First-principles data

r²SCAN run on NbRh (space group Pmma, #51) finished: real part of the dielectric constant at a wavelength of 633 nm = -3.4, ε″(633 nm) = 30
r²SCAN run on YMg4Ga2 (space group Cmmm, #65) finished: real part of the dielectric constant at a wavelength of 633 nm = -7.7, ε″(633 nm) = 28
r²SCAN run on PdCu3Au3 (space group R-3, #148) finished: real part of the dielectric constant at a wavelength of 633 nm = -8.2, ε″(633 nm) = 13
r²SCAN run on Ca2AgSn (space group P4/mmm, #123) finished: real part of the dielectric constant at a wavelength of 633 nm = -5.0, ε″(633 nm) = 11
r²SCAN run on Ba2AgGa3Ge4 (space group P-4m2, #115) finished: real part of the dielectric constant at a wavelength of 633 nm = 3.7, ε″(633 nm) = 23
r²SCAN run on HfPtIn (space group P-62c) finished: real part of the dielectric constant at a wavelength of 633 nm = 11, ε″(633 nm) = 27
r²SCAN run on Mg10Ag3Au3 (space group P-62m) finished: real part of the dielectric constant at a wavelength of 633 nm = -23, ε″(633 nm) = 13
r2SCAN+U run on Ba3Fe2GaO9 (space group P-3m1, #164) finished: real part of the dielectric constant at a wavelength of 633 nm = 1.4, ε″(633 nm) = 3.5